| crystal | symmetry | case | theory | remark | transition level above valence band (0/-1) [eV] | transition level below conduction band (0/-1) [eV] | transition level above valence band (-1/-2) [eV] | transition level below conduction band (-1/-2) [eV] |
|---|---|---|---|---|---|---|---|---|
| Al7BN8 | #8 | point defect C_{i}, alloy with ordered site occupancies | HSE06 | a lower state may be missing; a charge may not be stable; the host's gap may be too narrow; this method missed its lab check | 3.51 | 1.54 | 3.73 | 1.33 |